DFT results

Compound	Symmetry	System	Theory	Remark	Surface energy [J/m²]
K$_2$LiGaF$_6$ (100) surface	#225	-	DFT-r2SCAN	-	0.5
Ba$_4$Ta$_4$O$_{11}$ (101) surface	#123	-	DFT-r2SCAN	perhaps lowered by a distortion	1.3
kurnakovite (MgB$_3$O$_3$(OH)$_5$·5H$_2$O)	-	(01$\bar{1}$) facet	r²SCAN+rVV10	-	0.4
CrMnSi$_2$ (10$\bar{2}$) surface	#4	-	DFT-r2SCAN	-	2.0
Ca$_2$H$_3$Br (0001) surface	#164	-	DFT-r2SCAN	may be polar	1.2
K$_2$TeI$_6$ (10$\bar{2}$) surface	#14	-	r²SCAN+rVV10	-	0.1
LiAlTe2	I-42d	(101) surface	r²SCAN+rVV10	-	0.5
LiSrAs	Pnma	(111) surface	DFT-r2SCAN	-	0.8
Nb$_5$Te$_4$ (120) surface	#87	-	DFT-r2SCAN	perhaps lowered by a distortion	0.4
Co5Ir3	C2/c	(110) surface	DFT-r2SCAN	-	2.6
CuPN$_2$ (102) surface	#122	-	r²SCAN+rVV10	-	1.9
Cr5Ga	P-3m1	(11-20) surface	DFT-r2SCAN	-	2.2
Ag3Au5	Cmmm	(001) surface	DFT-r2SCAN	-	1.0
Ag$_2$SnSe$_2$S (100) surface	#36	-	DFT-r2SCAN	-	0.1
ScAl$_2$CON (0001) surface	#166	-	DFT-r2SCAN	may be polar	2.4
K$_2$NaAlO$_3$ (11$\bar{1}$) surface	#12	-	DFT-r2SCAN	-	0.5
Fe$_6$Ga (10$\bar{1}$4) surface	#166	-	DFT-r2SCAN	-	2.3
C16H12N2ClF	P-1	(011) surface	r²SCAN+rVV10	-	0.1
HfWO$_4$ (110) surface	#13	-	DFT-r2SCAN	-	0.5
Fe3Ir8	C2/m	(112) surface	r²SCAN+rVV10	-	3.0
ThAu$_2$In (111) surface	#225	-	DFT-r2SCAN	-	1.0
TiV$_2$C$_2$ (01$\bar{1}$5) surface	#166	-	DFT-r2SCAN	-	2.3
cubic K2LiAlF6	Fm-3m	(111) surface	DFT-r2SCAN	-	0.5
MnNb$_2$O$_6$ (010) surface	#60	-	DFT-r2SCAN	-	1.0
CaY$_2$O$_4$ (102) surface	#62	-	DFT-r2SCAN	-	1.2
FeCo$_6$ (11$\bar{2}$) surface	#12	-	DFT-r2SCAN	-	2.5
WFe$_2$ Laves phase (11$\bar{2}$0) surface	-	-	DFT-r2SCAN	-	2.9
Hf3Zn5	Cmcm	(310) surface	DFT-r2SCAN	-	1.9
Y$_3$GaO$_6$ (221) surface	#36	-	DFT-r2SCAN	may be polar	1.3
Al$_2$CTe (102) surface	#122	-	r²SCAN+rVV10	-	1.3
LiAu$_4$F$_5$ (110) surface	#79	-	r²SCAN+rVV10	perhaps lowered by a distortion	0.3
MgCdZn$_2$Te$_4$ (001) surface	#121	-	DFT-r2SCAN	-	0.4